Computed values

formula; space group; method; atomic volume [Å^3/atom]
rhombohedral PbHgSTe; R3m, rhombohedral; PBEsol; 31.1